WC run on K4HgAsP (R3m) (remark: doubtful: it includes the strain energy of another functional's geometry) finished: energy of mixing from K4HgAs2 and K4HgP2 in the R-3m structure = 0.776 meV/atom